crystal  system  functional  remark  W 4f7/2 binding energy (referenced to the Fermi level, calibrated to one measured line) [eV]  W 4f7/2 CLS relative to the substrate component [eV]
bare W(110)  surface W atom (bonded to 10 W, and to O of the adsorbate; 0.1 Å above the adsorbate-free surface's top heavy atom) beside intact adsorbed MeSO3H, coverage 0.88 per nm²  RPBE ΔSCF on r2SCAN+rVV10 geometries  its lab check passed, but had no case like this; at best metastable, as a reacted form is lower  31.49  0.10